8-formula-unit perovskite SrZrO3 cell containing 1 Y in place of Zr and 1 H on interstitial sites, lowest-energy configuration found, zero stress, space group P1, pseudocubic axes with a ≤ b ≤ c
functional: PBEsol on r2SCAN+rVV10 geometries
remark: not checked against measurements
mean Born effective charge of H along a: 1.30 e
mean Born effective charge of H along b: 0.33 e
mean Born effective charge of H along c: 0.28 e

α-cristobalite SiO2(101) with 4.9 single silanols per nm², band of the symmetric C-H stretch of CH3 bonded to N (6 modes per cell) at the reacting site after the step Ge-O-H* + Hf(NMe2)4 → Ge-O-Hf(NMe2)3* + HNMe2 (earlier: GeCl4 binds at O-H and loses Cl as HCl, then H2O replaces the grafted group's Cl with OH, releasing HCl (three times)), 1.6 nm² cell
functional: rev-vdW-DF2
remark: such values missed their lab check in r2SCAN+rVV10; the product may have lower forms
harmonic wavenumber (intensity-weighted mean): 2859 cm-1

wurtzite AlN, titanium–calcium complex (Ti_Al–Ca_Al), lowest-energy structure taken separately for each charge
functional: r2SCAN
remark: not checked against measurements
lowest principal value of the elastic dipole (positive if it expands the crystal) (charge 0): 14.0 eV
middle principal value of the elastic dipole (positive if it expands the crystal) (charge 0): 22.2 eV
highest principal value of the elastic dipole (positive if it expands the crystal) (charge 0): 23.0 eV

aluminum silicate model compound SiF3-OAl(OH)2(H2O) undergoing Si–O cleavage by OH⁻ in aqueous medium, with 3 extra explicit water molecules and 1 M etchant, via an associative route
functional: r2SCAN-D4/SMD//B3LYP-D4
remark: this method missed its lab check; the change with temperature is unreliable; rough, as its top isn't a saddle; the metal has fewer neighbors than in many solids, so may react far more easily than its film; the metal may hold too few waters; forms with a further bridge, which can be much lower, were left out
log10 of the Eyring rate per bond in s⁻¹ (80 °C, 1 mol/L of etchant): 8.2